Computed values

Formula & Symmetry & Case & Theory & Remark & Result \\
\hline
α-quartz SiO2 & P3221 & C on O's site next to S on O's site, charge 0, C1 symmetry & PBEsol at r2SCAN's lattice & - & length of the defect's C-S bond 1.766 angstrom \\
F_O in amorphous In-Zn oxide (In:Zn = 1:2) & - & at an O site originally bonded to Zn at 1.95 Å, Zn at 2.03 Å, In at 2.12 Å, In at 2.51 Å & DFT-r2SCAN & a learned potential made the glass; not checked against measurements; one site in one model; in a larger cell the conduction band may take its electrons & trap depth Ec − Et (1+/1-) -1.15 eV \\
gaseous Ru(dmamp)2 & - & dmamp: 1-dimethylamino-2-methyl-2-propoxo & PBE0-D3(BJ) & - & dipole moment 0.01 D; HOMO energy, E_HOMO -4.51 eV; calculated ΔE_HOMO-LUMO 3.38 eV; zero-point energy (ZPE) 1053.9 kJ mol⁻¹; entropy at 298 K and standard pressure 610 J/(mol K); wavenumber of the strongest IR-active mode in the harmonic approximation 3007 cm-1 \\
hydroxylated monoclinic ZrO2 (-111) surface with a bridging OH density of 4.5 nm⁻² & - & reaction O-H* + Hf(NMe2)4 → O-Hf(NMe2)3* + HNMe2 (Hf(NMe2)4 = tetrakis(dimethylamido)hafnium) at a full inhibitor layer of trimethoxy(propyl)silane (bound by Si(nPr)(OMe)3 + H* → SiC5H13O2* + CH4O; 2.3 per nm²), 1.33 nm² cell, gas at 10 Pa & transition-state theory on optB88-vdW//r2SCAN+rVV10 & not checked against measurements; from a constrained structure, not a true saddle; the final products' energy is unknown; with estimated vibrations & log₁₀ of the net reaction rate per surface site (s⁻¹) at 150 °C, side reactions ignored -45.7; log₁₀ of the net reaction rate per surface site (s⁻¹) at 250 °C, side reactions ignored -38.6; log₁₀ of the net reaction rate per surface site (s⁻¹) at 350 °C, side reactions ignored -33.7 \\